PBEsol predicts that a B substitutional on C (site 3 of 5) in ordered Sn₀.₂Si₀.₈C (space group Cm) (on 1 of 15 sublattice sites) (remark: doubtful) has a total spin magnetic moment of the cell of 0.333 μB and a maximum spin magnetic moment on a single atom of 0.050 μB.